Simulation summary

CaTa3ON5 (space group P1), (211) surface / r2SCAN / surface energy 1.4 J m⁻²